| Crystal | System | Method | Remark | Result |
|---|---|---|---|---|
| amorphous indium gallium oxide with an atomic In:Ga ratio of 1:1 | Ga atom (neighbours O at 1.82, 1.84 and 1.89 Å; H at 1.58 Å; nearest metal Ga at 2.98 Å; 1.58 Å from the defect) at an O vacancy holding two H (charge +2; as one H on metal and a hydroxyl; the missing O was bonded to 2 In and 1 Ga; nearest metals Ga at 1.8 Å, In at 2.3 Å, In at 2.9 Å, In at 3.7 Å and Ga at 3.7 Å) | HSE06 ΔSCF on r2SCAN geometries | not checked against measurements; a learned potential made the glass; without the cell's charged background, about 0.2 eV higher per unit of positive charge | Ga 2p core-level shift (CLS) from the mean Ga binding energy in the pristine film 0.12 eV |
| amorphous In-Ga-Zn oxide (In:Ga:Zn = 1:2:1) | Ga atom (with a share of the trapped electrons; neighbours O at 1.88, 1.92 and 1.98 Å; nearest metal Ga at 2.47 Å; 1.63 Å from the defect) at an O vacancy (charge 0; the missing O was bonded to 1 In and 2 Ga; nearest metals Ga at 1.6 Å, Ga at 1.6 Å, In at 2.9 Å, Ga at 3.1 Å and Zn at 3.1 Å) | r2SCAN ΔSCF | not checked against measurements; a learned potential made the glass | Ga 2p core-level shift (CLS) from the mean Ga binding energy in the pristine film -0.45 eV |
| amorphous indium gallium oxide with an atomic In:Ga ratio of 1:2 | Ga atom (neighbours O at 1.88, 1.91, 1.92 and 1.93 Å; H at 1.72 Å; nearest metal Ga at 2.83 Å; 1.72 Å from the defect) at interstitial H (charge -1; as H on metal; nearest metals Ga at 1.7 Å, In at 2.1 Å, Ga at 2.5 Å, Ga at 3.1 Å and Ga at 3.4 Å) | HSE06 ΔSCF on r2SCAN geometries | not checked against measurements; a learned potential made the glass; usually not the lowest form at this charge; without the cell's charged background, about 0.2 eV higher per unit of positive charge | Ga 2p core-level shift (CLS) from the mean Ga binding energy in the pristine film -0.22 eV |
| amorphous-phase Ga$_{2}$O$_{3}$ | Ga atom (with a share of the trapped electrons; neighbours O at 1.85, 1.89 and 1.97 Å; nearest metal Ga at 2.44 Å; 5.19 Å from the defect) at interstitial H (charge -1; as a hydroxyl; nearest metals Ga at 2.4 Å, Ga at 2.5 Å, Ga at 2.6 Å, Ga at 2.6 Å and Ga at 2.9 Å) | HSE06 ΔSCF on r2SCAN geometries | not checked against measurements; a learned potential made the glass; metals trap two of the electrons; includes a lasting rearrangement of the glass; without the cell's charged background, about 0.2 eV higher per unit of positive charge | Ga 2p core-level shift (CLS) from the mean Ga binding energy in the pristine film 0.24 eV |
| amorphous oxide with a metal composition of In:Ga:Zn = 2:3:1 | Ga atom (neighbours O at 1.84, 1.86, 1.87 and 1.94 Å; H at 1.89 Å; nearest metal In at 3.02 Å; 1.89 Å from the defect) at interstitial H (charge -1; as H on metal; nearest metals Ga at 1.9 Å, Ga at 2.0 Å, In at 2.0 Å, Zn at 2.6 Å and In at 3.3 Å) | HSE06 ΔSCF on r2SCAN geometries | not checked against measurements; a learned potential made the glass; usually not the lowest form at this charge; without the cell's charged background, about 0.2 eV higher per unit of positive charge | Ga 2p core-level shift (CLS) from the mean Ga binding energy in the pristine film 0.02 eV |
| cubic gallium monophosphide | H–O complex (H$_{\mathrm{i}}$–O$_{\mathrm{P}}$), charge 0, atom: Ga with 1 O at 1.99 Å and 3 P at 2.34 to 2.40 Å, 2.0 Å from the defect | HSE06 ΔSCF on r2SCAN geometries | such values missed their lab check, which had only other elements; one k-point can split like atoms by about 0.3 eV | Ga 2p BE shift vs. pristine crystal 0.40 eV |
| Al$_{2}$O$_{3}$ on (0001) GaN | Ga atom (bonded to 3 N at 1.86 to 1.88 Å; 2.0 Å from the defect's centre; 4.1 Å into the GaN from the interface at the Ga face (0001) of GaN) at interstitial H (charge +1; 2.2 Å into the GaN from the interface at the Ga face (0001) of GaN) in a stack | HSE06 ΔSCF | atoms' shifts narrowly missed their lab check; one small model of the interface; the glass has partly ordered | Ga 2p chemical shift relative to the same atom in the absence of the defect 1.20 eV |
| amorphous Ga-Zn oxide (Ga:Zn = 1:2) | Ga atom (neighbours O at 1.85, 1.87 and 1.91 Å; H at 1.58 Å; nearest metal Zn at 2.96 Å; 1.58 Å from the defect) at an O vacancy holding two H (charge +2; as one H on metal and a hydroxyl; the missing O was bonded to 1 Ga and 3 Zn; nearest metals Ga at 1.7 Å, Zn at 2.3 Å, Zn at 2.8 Å, Zn at 3.0 Å and Zn at 3.4 Å) | LAK ΔSCF on r2SCAN geometries | not checked against measurements; a learned potential made the glass; without the cell's charged background, about 0.2 eV higher per unit of positive charge | Ga 2p core-level shift (CLS) from the mean Ga binding energy in the pristine film -0.01 eV |
| amorphous gallium zinc oxide with an atomic Ga:Zn ratio of 2:1 | Ga atom (with a share of the trapped electrons; neighbours O at 1.81, 1.96 and 1.99 Å; nearest metal Ga at 2.59 Å; 1.46 Å from the defect) at an O vacancy with one H 2.8 Å away (charge -1; as H on metal; the missing O was bonded to 2 Ga and 1 Zn; the metals nearest to the vacant site are Ga at 1.5 Å, Ga at 1.5 Å, Zn at 2.6 Å, Ga at 3.5 Å and Zn at 3.5 Å) | LAK ΔSCF on r2SCAN geometries | not checked against measurements; a learned potential made the glass; metals trap two of the electrons; without the cell's charged background, about 0.2 eV higher per unit of positive charge | Ga 2p core-level shift (CLS) from the mean Ga binding energy in the pristine film -0.52 eV |
| amorphous gallium zinc oxide with an atomic Ga:Zn ratio of 5:1 | Ga atom (neighbours O at 1.84, 1.84, 1.87 and 1.87 Å; nearest metal Ga at 2.92 Å; 2.0 Å from the defect) at an O vacancy (charge +2; the missing O was bonded to 3 Ga; nearest metals Ga at 1.8 Å, Ga at 2.0 Å, Ga at 2.4 Å, Ga at 3.2 Å and Ga at 3.2 Å) | HSE06 ΔSCF on r2SCAN geometries | not checked against measurements; a learned potential made the glass; without the cell's charged background, about 0.2 eV higher per unit of positive charge | Ga 2p core-level shift (CLS) from the mean Ga binding energy in the pristine film 0.48 eV |
| amorphous Al2O3 on amorphous In3GaZn2O8 | Ga atom (bonded to 4 O at 1.86 to 1.89 Å; 2.9 Å from the defect's centre; 1.2 Å into the amorphous In3GaZn2O8 from the interface) at an O vacancy (charge +2; 1.1 Å into the amorphous In3GaZn2O8 from the interface) in a stack | PBEsol ΔSCF on HSE06 geometries | atoms' shifts narrowly missed their lab check; one small model of the interface; includes a wider rearrangement of the stack | core-level shift (CLS) of Ga 2p from its mean binding energy inside the pristine (defect-free) amorphous In$_{3}$GaZn$_{2}$O$_{8}$ 0.86 eV; ΔE$_{init}$(Ga 2p) relative to the mean binding energy inside defect-free a-In$_{3}$GaZn$_{2}$O$_{8}$ 0.75 eV; ΔBE(Ga 2p), final-state component, w.r.t. avg. BE inside defect-free a-In$_{3}$GaZn$_{2}$O$_{8}$ 0.11 eV |
| amorphous HfO2 on amorphous InGa3Zn2O8 | Ga atom (bonded to 3 O at 1.83 to 1.84 Å and 1 N at 1.87 Å; bonded to the added N; 6.8 Å into the amorphous InGa3Zn2O8 from the interface) at N on O's site with added H (charge 0; 4.9 Å into the amorphous InGa3Zn2O8 from the interface) in a stack | r2SCAN ΔSCF on HSE06 geometries | atoms' shifts narrowly missed their lab check; one small model of the interface; includes a wider rearrangement of the stack | core-level shift (CLS) of Ga 2p from its mean binding energy inside the pristine (defect-free) amorphous InGa$_{3}$Zn$_{2}$O$_{8}$ -0.67 eV |